DFT results

| crystal | case | functional | remark | net Bader charge of the reacting N atom at the TS [e] | net Bader charge of the reacting Ru atom at the TS [e] | net Bader charge of the reacting C atom at the TS [e] |
|---|---|---|---|---|---|---|
| clean Cu(111) surface | reaction [C3H3N2]* + Ru(tmm)(CO)3 → [C3H3N2]Ru(tmm)(CO)2* + CO (Ru(tmm)(CO)3 = tricarbonyl(trimethylenemethane)ruthenium) at a full inhibitor layer of imidazole (bound by imidazole → C3H3N2* + ½ H2; 6.1 per nm²), less one molecule per cell,, A = 1.48 nm² per cell | r²SCAN+rVV10 | a spectator ligand has slipped on or left its metal; an unconfirmed saddle | -1.28 | 0.90 | 0.88 |